formula  symmetry  case  method  remark  result
Mo4SiB  P4/mcc  -  DFT-r2SCAN  -  number of 4d electrons per molybdenum atom in filled states 5.2; barycentre of the filled part of the Mo 4d band referenced to the Fermi energy -3.00 eV; number of 3p electrons per silicon atom in filled states 2.7; barycentre of the filled part of the Si 3p band referenced to the Fermi energy -4.86 eV; number of 2p electrons per boron atom in filled states 2.4; barycentre of the filled part of the B 2p band referenced to the Fermi energy -4.12 eV
GaIn<sub>2</sub>Pt<sub>2</sub>  Immm  -  DFT-r2SCAN  -  calculated fundamental gap including spin–orbit effects 0.00 eV
HfTiRh2Bi2  Pm  -  DFT-r2SCAN  -  volume 21 Å³/atom
Zn<sub>7</sub>PdLa<sub>2</sub>  P-4m2  -  DFT-r2SCAN  -  imaginary dielectric function ε<sub>2</sub> (interband only) at 0.5 eV 101; imaginary dielectric function ε<sub>2</sub> (interband only) at 0.75 eV 54; imaginary dielectric function ε<sub>2</sub> (interband only) at 1 eV 39; imaginary dielectric function ε<sub>2</sub> (interband only) at 1.25 eV 30; imaginary dielectric function ε<sub>2</sub> (interband only) at 1.5 eV 21; imaginary dielectric function ε<sub>2</sub> (interband only) at 2 eV 14
Au6InGa2  C2/c  -  DFT-r2SCAN  -  DOS at the Fermi level 0.26 per eV per atom
NaSeO<sub>2</sub>Br  P2<sub>1</sub>/m  -  DFT-r2SCAN  -  electron DOS effective mass 2.6 m₀; effective density of states at the conduction band edge at 300 K 1.1e+20 cm^-3; E<sub>CB2</sub> − E<sub>CB1</sub> 1.53 eV; hole mass 1.8 m₀; hole density-of-states effective mass 3.7 m₀; hole effective density of states (Nv) at 300 K 1.8e+20 cm^-3
Sr2Fe(CO3)F5  P21/c  -  r2SCAN+U  -  Pugh's ductility index (B/G) 2.41; longitudinal sound velocity 4.85 km s⁻¹; speed of sound (transverse waves) 2.50 km s⁻¹; average elastic wave velocity v<sub>m</sub> 2.80 km s⁻¹; Debye temp. 351 K; κ<sub>min</sub> 0.97 W/m-K
Cu<sub>2</sub>AgCaCl<sub>6</sub>  P-1  -  r2SCAN+U  -  distance to the convex hull 29 meV per atom; ρ<sub>calc</sub> 3.39 g/cm^3
TbKSiS<sub>4</sub>  P2<sub>1</sub>  -  r2SCAN+rVV10  -  splitting of the top two valence bands 0.03 eV
V<sub>2</sub>Bi<sub>4</sub>O<sub>11</sub>  P2<sub>1</sub>/c  -  r2SCAN with spin–orbit coupling  -  electronic band gap at the r2SCAN+SOC level 2.60 eV
Ti<sub>2</sub>CuBa<sub>3</sub>O<sub>8</sub>  C2/m  -  r2SCAN shifted to the HSE06 gap  -  n (λ = 589 nm, E nearly ⊥ bc) 1.88; real part of the refractive index at 589 nm with the electric field 3° off the b axis 1.89; index of refraction along c at a wavelength of 589 nm 1.96
AuAsTe  Cm  -  r2SCAN+rVV10  metallic, and in good metals electrons carry most of the heat  Pugh's ductility index (B/G) 3.04; longitudinal sound velocity 2.54 km s⁻¹; speed of sound (transverse waves) 1.21 km s⁻¹; average elastic wave velocity v<sub>m</sub> 1.37 km s⁻¹; Debye temp. 140 K; κ<sub>min</sub> 0.33 W/m-K
Fe5Se4  I4/m  -  DFT-r2SCAN  -  DOS at the Fermi level 0.38 per eV per atom
VRuSrO<sub>6</sub>  P3  -  DFT-r2SCAN  -  mean Sr Bader volume 17.5 Å^3; mean Ru Bader volume 10.1 Å^3; mean V Bader volume 6.3 Å^3; mean O Bader volume 14.4 Å^3
MnN<sub>2</sub>O<sub>2</sub>  P2<sub>1</sub>/m  -  r2SCAN+rVV10  -  minimum N–N interatomic distance 1.09 Å; shortest Mn–O bond length 1.89 Å
SnCr<sub>4</sub>GeC<sub>2</sub>  P-6m2  -  DFT-r2SCAN  -  ω<sub>p</sub> 3.47 eV; square root of the mean-square Fermi velocity 3.52 ×10⁵ m/s; ρλ 16.6 ×10⁻¹⁶ Ω m²; plasma frequency along the direction where it is lowest 1.31 eV; ω<sub>p</sub>,max 4.15 eV; resistivity–mean free path product along the best axis 11.6 ×10⁻¹⁶ Ω m²
PrYCl3  C2/m  -  r2SCAN+rVV10  -  average electron effective mass 1.90 m₀
SrMoF7  P21  -  r2SCAN+U shifted to the HSE06 gap  -  calculated absorption onset relative to the band gap 0.05 eV; direct-transition absorption onset at α = 10 × 10⁴ cm⁻¹ 5.10 eV; direct contribution to the absorption coefficient at 589 nm 0.00 per μm; ideal solar cell efficiency for a 0.5 μm thick absorber with direct absorption only 3.4 %
Yb<sub>4</sub>O<sub>4</sub>Se<sub>3</sub>  C2/m  -  DFT-r2SCAN  -  enthalpy of formation -2.7 eV/atom
Cu2ZnGeTe2S2  C2  -  r2SCAN with spin–orbit coupling  -  spin-orbit split-off energy 0.23 eV; VB spin splitting 21 meV; conduction-electron spin splitting 27 meV; spin-splitting strength α in the conduction band 1.2 eV Å
Rh<sub>4</sub>TiLa<sub>2</sub>Ge<sub>3</sub>  P-4m2  -  DFT-r2SCAN  -  unscreened plasma energy of the conduction electrons 2.83 eV; unscreened plasma energy (minimum over polarisation directions) 1.79 eV; ħω of the lowest plasmon 14.75 eV; solar-weighted absorptance of an optically thick sample 47 %; luminous transmittance T<sub>lum</sub> for a 10 nm thin film 23 %; width of the photon-energy range with hyperbolic dispersion 0.00 eV
ZnMn2F6  P42/mnm  -  r2SCAN+U  -  elastic constant C<sub>11</sub> 116 GPa; elastic constant C<sub>12</sub> 92.9 GPa; elastic constant C<sub>13</sub> 84.0 GPa; elastic constant C<sub>33</sub> 178 GPa; elastic constant C<sub>44</sub> 30.8 GPa; elastic constant C<sub>66</sub> 76.9 GPa
Li<sub>3</sub>Co<sub>3</sub>P<sub>4</sub>O<sub>16</sub>  P1  -  r2SCAN+U  -  average electron effective mass 19.00 m₀
SnNi<sub>2</sub>La  Pmma  -  DFT-r2SCAN  -  elastic constant C<sub>11</sub> 132 GPa; elastic constant C<sub>12</sub> 65.7 GPa; elastic constant C<sub>13</sub> 42.9 GPa; elastic constant C<sub>22</sub> 150 GPa; elastic constant C<sub>23</sub> 48.1 GPa; elastic constant C<sub>33</sub> 112 GPa
BiCdSb  P3m1  121Sb Mössbauer spectrum  r2SCAN+rVV10  -  δ(Sb) relative to InSb -1.71 mm/s; electric quadrupole interaction parameter eQV_zz for antimony -1.79 mm/s; V<sub>zz</sub> at the Sb nucleus 4.07 ×10²¹ V/m²; EFG asymmetry (Sb) 0.00
Fe<sub>2</sub>Ti<sub>3</sub>SnP<sub>6</sub>O<sub>24</sub>  P1  -  r2SCAN+U  -  number of 5p electrons per tin atom in filled states 0.9; DOS-weighted average of E − E<sub>VBM</sub> over occupied Sn 5p states -8.57 eV; number of 3p electrons per phosphorus atom in filled states 1.0; DOS-weighted average of E − E<sub>VBM</sub> over occupied P 3p states -7.84 eV; number of 2p electrons per oxygen atom in filled states 5.0; DOS-weighted average of E − E<sub>VBM</sub> over occupied O 2p states -5.57 eV
K2Zr3OF12  R-3m  -  DFT-r2SCAN  -  V<sub>zz</sub> at the Zr nucleus -7.33 ×10²¹ V/m²; EFG asymmetry (Zr) 0.53; Zr NQCC (absolute value) 31.2 MHz; maximum zirconium nuclear quadrupole resonance (NQR) frequency 8.92 MHz; V<sub>zz</sub> at the O nucleus 0.096 ×10²¹ V/m²; EFG asymmetry (O) 0.00
Ga<sub>3</sub>MnSc<sub>3</sub>Ge<sub>2</sub>  P-62m  -  DFT-r2SCAN  -  maximum spin moment within an atomic sphere 3.05 μ_B
W2NCl8  P-1  -  r2SCAN+U+rVV10  -  average electron effective mass 5.60 m₀
Rh<sub>5</sub>MoMg<sub>4</sub>  P4/mmm  -  DFT-r2SCAN  -  shear modulus 67.5 GPa; modulus of elasticity 175 GPa; transverse contraction ratio 0.30; ρ<sub>calc</sub> 8.03 g/cm^3; bulk modulus 146 GPa; universal anisotropy 1.1
K2BiInO4  P2/m  -  DFT-r2SCAN  -  average QTAIM charge of K 0.82 e; average QTAIM charge of Bi 1.80 e; average QTAIM charge of In 1.86 e; average QTAIM charge of O -1.33 e
C<sub>10</sub>H<sub>26</sub>Cl<sub>2</sub>N<sub>6</sub>NiO<sub>8</sub>  P-1  -  r2SCAN+rVV10  -  Cl NQCC (absolute value) 4.10 MHz; maximum chlorine nuclear quadrupole resonance (NQR) frequency 2.32 MHz